Simulation summary

formula  space group  case  measured  functional  remark  theoretical energy gap [eV]
ordered Mg0.75Cd0.25O(010) surface  C2/m  7.7 Å thick  -  GGA-PBEsol  -  0.77
Br2GeP2Si  C2  -  -  HSE06@PBE  -  1.38
ordered Sc0.8In0.2N(010) surface  Immm  6.8 Å thick  -  r2SCAN meta-GGA  -  1.10
ThCl4 (thorium chloride)  I4_1/amd  (110) face, 14.9 Å thick  -  HSEsol  doubtful: the k-points may have missed a band edge, or a crossing of bands  5.27
NbWSi4  -  (010) film, about 12 Å thick ({001} on the underlying tetragonal axes), with As for the outermost Si  -  GGA-PBEsol  -  0.00
Mn3Sn  P63/mmc  -  -  r2SCAN meta-GGA  -  0.00
AlInO3  R32  -  -  DFT-LDA  -  2.48
BrMoP  P6_3mc  two-dimensional (2D) nanosheet, 3L  -  optB88-vdW  -  0.00
rock-salt ZnO  Fm-3m  -  ZnO (P63mc): band gap 3.4 eV (298 K)  PBE0  -  3.40
As6Ga5In  P3m1  -  -  HSE06 hybrid DFT  -  0.90
CuNi2Zn(110) surface  Fm-3m  6.0 Å thick  -  DFT-LDA  -  0.00
NbSe4W  Pmn2_1  two-dimensional (2D) nanosheet, 2L  -  PBE+D3(BJ)  -  0.00
MgNbO6Ta(100) surface  P-42_1m  7.1 Å thick  -  GGA-PBEsol  -  2.80
ZnSiN2 (zinc silicon nitride)  R-3m  (11-20) face, 8.5 Å thick  -  HSE06@PBE  -  2.58
IrRh5(100) surface  C2/m  19.9 Å thick  -  GGA-PBE  -  0.00
alpha-germanium(II) selenide  -  -  band gap 1.16 eV (orthorhombic)  DFT-LDA  -  0.56